Compound & Space group & Case & Theory & Remark & Result & experiment \\
\hline
bond-breaking step HCOOH* → HCOO* + hydrogen adatom on molybdenum (321) with a preadsorbed CO density of 9.0 nm⁻² & - & slab cell with a surface area of 1.11 nm² & r2SCAN+rVV10//rev-vdW-DF2 & the same calculation in rev-vdW-DF2 missed its lab check on clean surfaces' barriers; the layer has a lower arrangement that the search missed; the search may have missed a lower arrangement of the layer & energy of the transition state less that on the clean surface, both relative to the gas 0.84 eV & - \\
HZO & Pc, monoclinic & $\mathrm{Cr_{Hf}}$, polar orthorhombic phase, Hf and Zr in alternate (001) planes, charge -2, spin 2, about C1 symmetry, nucleus: O with 2 Zr at 1.95 to 2.05 Å and 1 Cr at 2.28 Å, 2.28 Å from the atom with the most spin & r2SCAN on HSE06 geometries & in a test radical the isotropic part was over 25% off the all-electron value & isotropic ¹⁷O hyperfine coupling a -12.2 MHz; axial ¹⁷O hyperfine coupling b (A∥ = a + 2b) -1.17 MHz & - \\
monoclinic zirconia & - & $\mathrm{Au_{Zr}}$, N↑ − N↓ equivalent to 0 μB at q = +1 and 1 μB at q = 0 & r2SCAN & one charge is never the lowest (negative U); from an extrapolated curve; such values missed their lab check & relaxation energy (charge +1, from the geometry of charge 0) 4.65 eV & - \\
transition state of the gas-phase abstraction Rh(EtCp)(cod) + OH → Rh(cyclo[C(CHCH3)CHCHCHCH])(cod) + H2O & - & doublet path; cod: 1,5-cyclooctadiene & ωB97X-D3(BJ) & - & magnitude of the imaginary frequency 1610 cm-1; Rh-O distance (additional bond between the two reactants) 2.47 Å; Rh-O Mayer bond order (additional bond between the two reactants) 0.32; total Hirshfeld charge on the first reactant's atoms 0.23 e; net spin population on the first reactant's atoms 0.81 & - \\
reaction Ru(Me-amd)2(CO)2* → Ru(CH3NC(CH3)NCH2)(Me-amd)(CO)2* + H* on Ru(0001) precovered with 1.3 Me-amd per nm² & - & 1.59 nm² cell, Me-amd: N,N'-dimethylacetamidinate & RPBE//rev-vdW-DF2 & the search may have missed a lower arrangement of the layer & activation barrier from the adsorbed reactant 0.48 eV; energy of the transition state relative to the gas-phase reactant 0.43 eV & - \\
Al-site Mg at the [1$\bar{1}$0] symmetric tilt Σ3 (111) grain boundary in CsCl-type NiAl & - & solute concentration at the boundary of 1 atom/0.57 nm² & RPBE & not checked against measurements & segregation energy from a substitutional site in bulk NiAl (negative if bound) (most stable site) -0.31 eV & - \\
oxygen vacancy close to the Si(001)–SiO$_2$ interface in structural model 3 & - & 5.7 Å into the amorphous SiO2 from interface 1, total charge +1, reaction: Si-H-Si → Si-Si + H on a nearby anion & r2SCAN & one path at one site in one model; not checked against measurements & forward barrier 2.49 eV; reverse barrier 1.76 eV; reaction energy (final less initial state) 0.73 eV & - \\
TiN & Fm-3m & (335) surface, unreconstructed, vicinal to Ti-ended (111), lowest-energy edge termination in PBEsol at midway chemical potentials, whose least coordinated atom is N with 3 neighbours, with 1.3 more N atoms per period than the crystal and its terraces would have & PBEsol & not checked against measurements & work function 4.27 eV & TiN (Fm-3m): work function = 4.6 eV \\
N$_2$O on W(110) with one threefold-hollow O per two surface W atoms in a (2×1) arrangement & - & coverage 0.88 per nm², reacted: split into N2 (on W) and O (on W), 1 N-O bond opened & rev-vdW-DF2 & not checked against measurements; other products may be lower & reactive adsorption energy from the gas (negative if exothermic) -4.50 eV & - \\
amorphous In-Ga-Zn oxide (In:Ga:Zn = 4:1:1) & - & O atom (bonded to 3 In and 1 Zn; 2.90 Å from the defect) at an O vacancy holding two H (charge +2; as one H on metal and a hydroxyl; the missing O was bonded to 3 In; nearest metals In at 2.1 Å, In at 2.1 Å, In at 2.2 Å, In at 3.0 Å and In at 3.5 Å) & HSE06 on r2SCAN geometries & such values missed their lab check; a learned potential made the glass; the structure isn't a minimum in HSE06 & quadrupole coupling C_Q of ¹⁷O -3.59 MHz & - \\
interstitial H in amorphous In-W oxide (In:W = 5:1) & - & mean over sites & HSE06 (relaxed in HSE06) + transition-state theory with r2SCAN prefactors & a learned potential made the glass; not checked against measurements; leaves out hops that are too fast for the theory, which lowers the mean & log10 of the lowest-barrier hop's rate per second (charge +1, the proton moves to another O, at 250 °C) 5.6; log10 of the lowest-barrier hop's rate per second (charge +1, the proton moves to another O, at 400 °C) 7.2 & - \\
monoclinic hafnium oxide & - & $\mathrm{Ag_{i}}$, charge +2, spin 1/2, about Ci symmetry, nucleus: O with 1 Ag at 2.07 Å and 3 Hf at 2.17 to 2.20 Å, 2.07 Å from the atom with the most spin, mean of 2 alike & DD-PBE0 on HSE06 geometries & - & isotropic ¹⁷O hyperfine coupling a -38.0 MHz; axial ¹⁷O hyperfine coupling b (A∥ = a + 2b) -25.4 MHz; quadrupole coupling eQVzz/h of ¹⁷O -4.30 MHz; net spin on the atom (in its Voronoi cell) 0.145 electrons & - \\
aluminum nitride & - & $\mathrm{O_{N}}$–$\mathrm{C_{N}}$ complex, charge +1, spin 1/2, about C1 symmetry, nucleus: Al with 3 N at 1.88 to 1.90 Å and 1 C at 1.95 Å, 1.95 Å from the atom with the most spin & HSE06 & the isotropic part lacks core polarization & principal ²⁷Al hyperfine value (smallest in size) -20.2 MHz; principal ²⁷Al hyperfine value (middle in size) -24.9 MHz; principal ²⁷Al hyperfine value (largest in size) -25.5 MHz & - \\
amorphous In-Ga-Zn oxide (In:Ga:Zn = 1:2:1) & - & H atom (no metal; nearest O at 2.44 and 2.65 Å; H at 0.748 Å) at an O vacancy with two H 2.4 and 2.7 Å away (charge +1; as H2; the missing O was bonded to 1 In, 1 Ga and 1 Zn; the metals nearest to the vacant site are Ga at 2.0 Å, Zn at 2.0 Å, In at 2.9 Å, Ga at 3.1 Å and Ga at 3.2 Å) & HSE06 on r2SCAN geometries & a learned potential made the glass; this form is never the stable one in HSE06 & net s spin on the atom (in its PAW sphere) 0.010 electrons & - \\
silylated α-cristobalite SiO$_2$(101) (OSiMe3 coverage 2.4 nm⁻², OH coverage 2.4 nm⁻²) & - & band of the bend of OH bonded to Si (mixed with the rock of CH3 bonded to Si; 2 modes per cell) at the reacting site before the step O-H* + HfCl4 → O-HfCl3* + HCl, 1.6 nm² per periodic cell & r2SCAN+rVV10 & one of several forms of this termination & share of the named motion in the band 56 % & - \\
Si$_2$H$_6$ on CH$_3$-terminated Si(111), all top-layer Si dangling bonds capped by CH$_3$ & - & molecular adsorption, coverage 0.87 nm⁻² & RPBE-D3//r2SCAN+rVV10 & not checked against measurements & adsorption energy (negative if bound) -0.22 eV & - \\
N at a subsurface interstitial site of Rh(100) & - & 6 N* per cell, areal density 10.4 nm⁻², weakest-binding one moved to its minimum-energy site 2.15–4.3 Å under the surface, other N* staying adsorbed & r2SCAN+rVV10 on rescaled rev-vdW-DF2 geometries & the same calculation in rev-vdW-DF2 missed its lab check on pure metals; reference state: metastable, as a structure with two adatoms bonded lies lower & energy relative to N on the surface 0.36 eV & - \\
gaseous [NbCl5]2 & - & name: niobium pentachloride dimer & binary-encounter-Bethe (BEB) theory on G0W0 levels//ωB97X-D3(BJ) & not checked against measurements & electron-impact ionization rate coefficient (Maxwellian electrons, kT = 2 eV) 7.7e-16 m³/s; electron-impact ionization rate coefficient (Maxwellian electrons, kT = 3 eV) 7.7e-15 m³/s; electron-impact ionization rate coefficient (Maxwellian electrons, kT = 5 eV) 5.6e-14 m³/s; electron-impact ionization rate coefficient (Maxwellian electrons, kT = 10 eV) 3e-13 m³/s & - \\
the reaction cyclo[CH(SiI3)CHCHCHCH]* → (Cp)* + SiI3* on Ni/Si-terminated NiSi(010) (axes b < a < c) & - & - & harmonic transition-state theory on rev-vdW-DF2 & this method missed its lab check on barriers; an adsorbate has partly split & log10 of the backward rate constant in s⁻¹ (300 °C, per site at unit coverages) -5.6 & - \\
additional O atom in a-WN & - & before zero-point correction, for one supercell, atom in its lowest-energy position 2.05 Å, 2.05 Å, 2.15 Å and 2.21 Å from four nearby W atoms & r2SCAN & not checked against measurements; a learned potential made the glass & solution energy at the most stable site (per atom, from triplet O2 gas) -2.67 eV & - \\
niobium & Im$\bar{3}$m, cubic & vacancy-assisted Os migration, substitutional on the Nb site, paired with V_Nb & PBEsol on r2SCAN geometries & not checked against measurements & migration barrier (in all three dimensions) 2.05 eV; top of the highest hop in which the guest moves (above the lowest guest-vacancy pair) 2.05 eV; solute-vacancy binding energy (positive if they attract) 0.21 eV & - \\
α-alumina & - & $\mathrm{Cu_{i}}$–$\mathrm{C_{O}}$ complex, charge 0, spin 1/2, about C1 symmetry, nucleus: O with 4 Al at 1.92 to 2.07 Å and 1 Cu at 2.05 Å, 2.05 Å from the atom with the most spin & HSE06 & - & isotropic ¹⁷O hyperfine coupling a -36.9 MHz; axial ¹⁷O hyperfine coupling b (A∥ = a + 2b) -7.49 MHz; quadrupole coupling eQVzz/h of ¹⁷O 1.80 MHz; field-gradient asymmetry η 0.40; net spin on the atom (in its Voronoi cell) 0.041 electrons; net s spin on the atom (in its PAW sphere) 0.004 electrons & - \\
gaseous Rh(acac)(C4H6) & - & name: (acetylacetonato)(butadiene)rhodium & G0W0@ωB97X-D3(BJ)//ωB97X-D3(BJ) & not checked against measurements & binding energy of occupied level 7 (counted from the highest, with levels of like energy grouped) 10.8 eV; binding energy of occupied level 8 (counted from the highest, with levels of like energy grouped) 11.9 eV; binding energy of occupied level 9 (counted from the highest, with levels of like energy grouped) 12.2 eV; binding energy of occupied level 10 (counted from the highest, with levels of like energy grouped) 12.8 eV; binding energy of occupied level 11 (counted from the highest, with levels of like energy grouped) 13.2 eV; binding energy of occupied level 12 (counted from the highest, with levels of like energy grouped) 13.5 eV & - \\
Mo substituting for W at the coincidence interface of tetragonal WSi2(110) with Ti-terminated TiN(111) & - & one solute atom per 0.71 nm², matched at 4:9 surface cells, rotated by 0.2°, TiN strained by 1.2% and 0.4% & r2SCAN & this method missed its lab check; an idealized interface, with no sites tried inside the TiN; the conductor would break within itself first & Rice-Wang change in the work of separation per solute atom (negative if embrittling) (solute on the WSi2 fracture surface) -0.10 eV; change in the work of separation per area (solute on the WSi2 fracture surface) -0.02 J/m² & - \\
free-standing ($\bar{1}$11) slab of monoclinic (P21/c) ZrO$_2$ with 6 cation layers & - & with 2 H2O taken up on each face, doped with 1 Si for Zr per 44 Å² cell, dopants in the middle layers & one-shot HSE06 on r2SCAN+rVV10 orbitals and geometries & not checked against measurements; sensitive to the arrangement of H; the k-mesh can miss a band edge & ionisation energy (face with the higher vacuum level) 7.42 eV; ionisation energy (face with the lower vacuum level) 6.96 eV; electron affinity (face with the higher vacuum level) 2.19 eV; electron affinity (face with the lower vacuum level) 1.73 eV; theoretical band gap (counting any surface states) 5.23 eV & - \\
the gas-phase ligand exchange MoH(O)2Cl + BH3 → MoH2(O)2 + BH2Cl & - & - & collision-limit rate theory on PW6B95-D3(BJ)//ωB97X-D3(BJ) & not checked against measurements; no saddle was found, and the real rate may be far lower; the pair may be trapped as a complex & log10 of an upper bound on the rate constant in cm³ molecule⁻¹ s⁻¹ (100 °C, high-pressure limit) -16.3; log10 of an upper bound on the rate constant in cm³ molecule⁻¹ s⁻¹ (200 °C, high-pressure limit) -14.7; log10 of an upper bound on the rate constant in cm³ molecule⁻¹ s⁻¹ (300 °C, high-pressure limit) -13.7; log10 of an upper bound on the rate constant in cm³ molecule⁻¹ s⁻¹ (400 °C, high-pressure limit) -13.0 & - \\
bixbyite In2O3 & Ia-3 & N on O's site, charge -1, no free-carrier scattering, 1e20 defects/cm³ & HSE06 (partly with r2SCAN force constants) + T-matrix and Boltzmann transport & the same calculation in r2SCAN missed its lab check on dopants that give free carriers & lattice thermal conductivity at 300 K (with only the defect's mass change) 12.8 W/(m K) & - \\
amorphous multicomponent oxide with In, Ga and Zn cations in a mole ratio of 1:4:1 & - & 48 Ga atoms, pristine, quenched model 6 & HSE06 on r2SCAN geometries & such values missed their lab check; a learned potential made the glass & mean size of the quadrupole coupling C_Q of ⁷¹Ga (over all) 16.7 MHz; mean size of the quadrupole coupling C_Q of ⁷¹Ga (over the 36 bonded to 4 O) 17.0 MHz; mean size of the quadrupole coupling C_Q of ⁷¹Ga (over the 11 bonded to 5 O) 15.6 MHz & - \\
gas-phase abstraction reaction of WO$_2$Cl$_2$ with SiCl$_3$ to give WO$_2$Cl and SiCl$_4$ & - & - & PBE0-D3(BJ)//ωB97X-D3(BJ) & the same calculation in ωB97M-V missed its lab check on transition metals' reaction enthalpies; strong spin-orbit coupling is left out & reaction enthalpy at 298 K -1.7 kJ/mol & - \\
hexagonal lanthanum oxide & - & $\mathrm{Sn_{La}}$, N↑ − N↓ equivalent to 1 μB at q = -2 and 0 μB at q = -3 & HISS & one charge is never the lowest (negative U); the same atoms are lower as another defect; such values missed their lab check & relaxation energy (charge -2, from the geometry of charge -3) 0.97 eV; Huang Rhys factor (charge -2, from the geometry of charge -3) 41; effective phonon energy (charge -2, along the -2/-3 configuration coordinate) 18 meV; relaxation energy (charge -3, from the geometry of charge -2) 1.05 eV; Huang Rhys factor (charge -3, from the geometry of charge -2) 41; effective phonon energy (charge -3, along the -2/-3 configuration coordinate) 20 meV & - \\
an extra Zn atom in amorphous Ru72B28 & - & relaxed from the largest voids, mean over sites & r2SCAN & this method missed its lab check; a learned potential made the glass; some hops end in hardly any well; single hops understate the barrier to diffusion & barrier of the easiest single hop 1.45 eV & - \\
F⁻-mediated splitting of MoO$_2$(OH)-OMoO$_2$OH (MoO$_3$ model cluster) at its Mo–O bond under aqueous conditions & - & microsolvated by 3 extra waters, 1 mol/L etchant, metal binds the entering ligand first & DLPNO-CCSD(T)/CBS//B3LYP-D4 plus ωB97M-V/SMD solvation & this method missed its lab check; includes the metal's uptake of water; the metal may hold too few waters; forms with a further bridge, which can be much lower, were left out & Gibbs energy of the intermediate relative to the separated reactants (with the bond whole and a new group other than water on the metal, 25 °C) -52.3 kJ/mol; Gibbs energy of the second transition state relative to the separated reactants (Mo-O breaks and H transfer, 25 °C) 1.6 kJ/mol; Gibbs energy of the product complex relative to the separated reactants (25 °C) -24.4 kJ/mol & - \\